DFT results

L12 LuGa3, +3% uniaxial strain along [111] by BLYP -> D(E) averaged from about 0.2 eV below to about 0.2 eV above EF 0.386 states/eV per atom, mean carrier speed at the Fermi energy 7.649 10⁵ m/s, E(ε) − E(0) 3.930 meV per atom, uniaxial stress σ (positive in tension) 1.397 GPa
ordered Ge0.9375Si0.0625 (space group Pm) by Tersoff (force field) -> volume 22 Å^3/atom
ordered Sn0.5Ge0.5 (space group Pmm2) by PBE -> volume 30 Å^3/atom
BaCaNI (space group Pmm2) by PBEsol -> a-axis lattice constant 3.958 angstrom, b lattice parameter 4.202 angstrom, lattice parameter c 7.805 angstrom, density 4.072 g/cm3, average nearest-neighbor distance ⟨dNN⟩ 2.576 angstrom
SrPbZr2O6 (space group Pmm2) by MACE-MPA-0+D3(BJ) (machine-learned potential) (remark: without LO-TO splitting) -> top zone-centre optical mode 742 cm-1
Sr2BiAsO6 (space group I4/m), -4.5% biaxial strain in the (001) plane by PET-OMat-S+D3(BJ) (machine-learned potential) -> volume 13 Å^3/atom
diplatinum silicide (space group Pnma) by PBEsol -> formation energy per atom -0.7 eV atom⁻¹ [measured: Pt2Si (I4/mmm): formation enthalpy = -213 kJ/mol (298 K)]
SnHgS2 (space group P4mm) by rev-vdW-DF2 -> density 6.397 g/cm3, average nearest-neighbor distance ⟨dNN⟩ 2.639 angstrom, a-axis lattice constant 5.113 angstrom, lattice parameter c 3.807 angstrom, average distance from the Hg site to its 4 nearest neighbors 2.561 angstrom
CuBiSeCl2 (space group Cmcm) by MS2 -> CBM effective mass 0.38 mₑ
TiMo2SnSe8 (space group C2/m) by PBE -> D(E) averaged from about 0.4 eV below to about 0.4 eV above EF 0.496 states/eV per atom
ordered CsBa1.5Sr1.5 (space group R3m), +2% uniaxial strain along [0001] by PBE -> volume 68 Å^3/atom
Ti2Ga2SnGe (space group P4mm), -0.5% uniaxial strain along [110] by PBEsol -> a-axis lattice constant 4.025 angstrom, lattice parameter c 6.492 angstrom, density 6.734 g/cm3, average nearest-neighbor distance ⟨dNN⟩ 2.648 angstrom, shortest Ti–X distance (X in the first shell) 2.728 angstrom, longest Ti bond length in the first coordination shell 2.871 angstrom